non-crystalline InGaZnO4, O atom (neighbours Zn at 1.91 Å (which has 4 O), Zn at 1.96 Å (5 O), Zn at 1.99 Å (5 O), Zn at 2.07 Å (4 O)), defect-free, melt-quenched sample 6, broadened by 1 eV, energy scale aligned to the experimental peak of ZnO; r2SCAN with a full core hole (remark: such values missed their lab check; a learned potential made the glass); photon energy at which the O K-edge absorption cross section first reaches 0.25 Mb: 532.01 eV; normalized first moment of the O K-edge XAS spectrum over 528–548 eV: 538.70 eV; photon energy of the 1st of 3 absorption maxima at the oxygen K edge: 535.1 eV; energy of the 2nd of 3 maxima in the oxygen K-edge X-ray absorption spectrum: 540.2 eV; O K-edge photoabsorption peak location (no. 3 of 3): 542.3 eV